Simulation summary

SnPt₄Sc₅ (No. 123), +2.4% uniaxial strain along [100], other dimensions held by r2SCAN → computed band gap 0.00 eV
MgPt2Al (P4/mmm) by MS-PBEl → N(E) within ~0.2 eV of EF 0.262 states/eV per atom, mean Fermi speed 7.906 10⁵ m/s
BaSe (P63mc) by SG4 (remark: doubtful: the cell is unstable against strain in DFT) → c11 32.57 GPa, c12 48.11 GPa, c13 4.27 GPa, c33 42.06 GPa, c44 7.97 GPa
Sc₅Sb₄S (No. 87) by HSE06 → N(E) within ~0.2 eV of EF 0.213 states/eV per atom